| Crystal | Space group | Theory | Result |
|---|---|---|---|
| FeSi-type ZrSb | - | PBEsol + spin-orbit coupling | Drude plasma frequency 3.7 eV; Fermi velocity v_F (rms) 0.52 ×10⁶ m/s; logarithmic moment ω_ln of the Eliashberg function 16 meV; Allen–Dynes root-mean-square phonon frequency ω_2 18 meV; λ⟨ω²⟩ 82 meV²; energy below which phonons contribute 50% of the EPC constant λ 17 meV |
| Ni₈Ge | I4/mmm | DFT (PBEsol) | Drude plasma energy ħω_p in the majority-spin channel 4.0 eV; majority-spin electronic density of states N_↑(E_F) 0.27 per eV per atom; majority-spin electron–phonon coupling constant λ 0.087; spin-resolved λ_tr for the majority channel 0.10; spin-resolved plasma frequency (minority channel) 3.2 eV; minority-spin electronic density of states N_↓(E_F) 0.84 per eV per atom |
| PtSnSi | R3̄m | DFT (r2SCAN) | Drude plasma frequency 7.1 eV; Fermi velocity v_F (rms) 1.05 ×10⁶ m/s; density of states at the Fermi level for both spins 0.35 per eV per atom; electron-phonon interaction constant λ_el-ph 0.70; transport electron-phonon coupling constant 0.72; phonon energy ħω where cumulative λ_tr(ω) reaches λ_tr/2 8.1 meV |
| MoCoP₂ | P6₃/mmc | DFT (r2SCAN) | Drude plasma frequency 4.4 eV; Fermi velocity v_F (rms) 0.47 ×10⁶ m/s; density of states at the Fermi level for both spins 0.45 per eV per atom; electron-phonon interaction constant λ_el-ph 0.48; transport electron-phonon coupling constant 0.52; phonon energy ħω where cumulative λ_tr(ω) reaches λ_tr/2 18 meV |